Q: What does DFT-r2SCAN give for a random alloy of Ti3Al0.25In0.75C [Pm-3m]?
A: The average Ti–Al nearest-neighbor distance is 2.94 Å and the average Ti–In nearest-neighbor distance is 3.00 Å.

Q: What does DFT-r2SCAN give for a configurationally random alloy of CuAlxGa1−xS2 (x = 0.25) [I-42d]?
A: The average Al–S nearest-neighbor distance is 2.27 Å and the average Ga–S nearest-neighbor distance is 2.29 Å.

Q: What does DFT-r2SCAN give for a configurationally random alloy of GaxFe1−xAs (x = 0.75) [F-43m]?
A: The average Ga–As nearest-neighbor distance is 2.45 Å and the average Fe–As nearest-neighbor distance is 2.42 Å.

Q: What does r2SCAN+U give for a configurationally random alloy of YVxCr1−xO3 (x = 0.75) [Pnma]?
A: The average V–O nearest-neighbor distance is 2.02 Å and the average Cr–O nearest-neighbor distance is 2.00 Å.

Task: estimate the DFT-r2SCAN result for a configurationally random alloy of HfxSm1−xN (x = 0.5) [Fm-3m].
Answer: average Hf–N nearest-neighbor distance 2.31 Å and average Sm–N nearest-neighbor distance 2.47 Å

Q: What does DFT-r2SCAN give for a configurationally random alloy of CuScxGa1−xO2 (x = 0.367) [R-3m]?
A: The average Sc–O nearest-neighbor distance is 2.10 Å and the average Ga–O nearest-neighbor distance is 2.00 Å.

Q: What does DFT-r2SCAN give for a random alloy of In0.117Ga0.883N [P63mc]?
A: The average In–N nearest-neighbor distance is 2.12 Å and the average Ga–N nearest-neighbor distance is 1.95 Å.

Task: estimate the r2SCAN+rVV10 result for a random alloy of Mo0.65Hf0.35Se2 [R3m].
Answer: average Mo–Se nearest-neighbor distance 2.55 Å and average Hf–Se nearest-neighbor distance 2.65 Å

Task: estimate the r2SCAN+rVV10 result for a configurationally random alloy of CdxGe1−xTe (x = 0.857) [F-43m].
Answer: average Cd–Te nearest-neighbor distance 2.83 Å and average Ge–Te nearest-neighbor distance 2.89 Å

Q: What does DFT-r2SCAN give for a configurationally random alloy of YPdxNi1−xAl (x = 0.762) [P-62m]?
A: The average Y–Pd nearest-neighbor distance is 2.95 Å, the average Y–Ni nearest-neighbor distance is 2.89 Å, the average Pd–Al nearest-neighbor distance is 2.72 Å and the average Ni–Al nearest-neighbor distance is 2.64 Å.

Task: estimate the r2SCAN+U result for a configurationally random alloy of LuVxRh1−xO3 (x = 0.25) [Pnma].
Answer: average V–O nearest-neighbor distance 2.00 Å and average Rh–O nearest-neighbor distance 2.05 Å

Q: What does DFT-r2SCAN give for a configurationally random alloy of MnxZn1−xNi (x = 0.733) [Pm-3m]?
A: The average Mn–Ni nearest-neighbor distance is 2.51 Å and the average Zn–Ni nearest-neighbor distance is 2.51 Å.

Q: What does DFT-r2SCAN give for a configurationally random alloy of YxSc1−xB2 (x = 0.75) [P6/mmm]?
A: The average Y–B nearest-neighbor distance is 2.68 Å and the average Sc–B nearest-neighbor distance is 2.64 Å.

Task: estimate the r2SCAN+rVV10 result for a configurationally random alloy of AlSb1−xPx (x = 0.364) [F-43m].
Answer: average Al–Sb nearest-neighbor distance 2.64 Å and average Al–P nearest-neighbor distance 2.42 Å

Q: What does DFT-r2SCAN give for a random alloy of Cu2HgGe0.467Sn0.533S4 [I-42m]?
A: The average Ge–S nearest-neighbor distance is 2.27 Å and the average Sn–S nearest-neighbor distance is 2.43 Å.

Task: estimate the DFT-r2SCAN result for a configurationally random alloy of Ni1−xCux (x = 0.508) [Fm-3m].
Answer: mean nearest-neighbour Ni–Ni distance 2.47 Å, average Ni–Cu nearest-neighbor distance 2.50 Å and mean nearest-neighbour Cu–Cu distance 2.50 Å

Task: estimate the DFT-r2SCAN result for a configurationally random alloy of GdxEr1−xVO4 (x = 0.25) [I4_1/amd].
Answer: average Gd–O nearest-neighbor distance 2.39 Å and average Er–O nearest-neighbor distance 2.34 Å

Task: estimate the r2SCAN+rVV10 result for a configurationally random alloy of SnxSi1−xSe2 (x = 0.939) [P-3m1].
Answer: average Sn–Se nearest-neighbor distance 2.71 Å and average Si–Se nearest-neighbor distance 2.52 Å

Task: estimate the r2SCAN+rVV10 result for a random alloy of Cd0.125Mg0.875GeAs2 [I-42d].
Answer: average Cd–As nearest-neighbor distance 2.64 Å and average Mg–As nearest-neighbor distance 2.61 Å

Q: What does r2SCAN+rVV10 give for a random alloy of BaAgBi0.5P0.5 [P63/mmc]?
A: The average Ag–Bi nearest-neighbor distance is 2.86 Å and the average Ag–P nearest-neighbor distance is 2.60 Å.

Q: What does DFT-r2SCAN give for a configurationally random alloy of FexRh1−xGa3 (x = 0.75) [P4_2/mnm]?
A: The mean nearest-neighbour Fe–Fe distance is 2.79 Å, the average Fe–Rh nearest-neighbor distance is 2.84 Å, the average Fe–Ga nearest-neighbor distance is 2.42 Å and the average Rh–Ga nearest-neighbor distance is 2.50 Å.

Q: What does r2SCAN+rVV10 give for a configurationally random alloy of Bi2Te2Se0.867S0.133 [R-3m]?
A: The average Bi–Se nearest-neighbor distance is 3.09 Å and the average Bi–S nearest-neighbor distance is 3.04 Å.

Task: estimate the DFT-r2SCAN result for a random alloy of Y0.625Bi0.375VO4 [I41/amd].
Answer: average Y–O nearest-neighbor distance 2.38 Å and average Bi–O nearest-neighbor distance 2.43 Å

Task: estimate the r2SCAN+rVV10 result for a random alloy of Bi1.75Ru0.25Te3 [R-3m].
Answer: average Bi–Te nearest-neighbor distance 3.16 Å and average Ru–Te nearest-neighbor distance 2.72 Å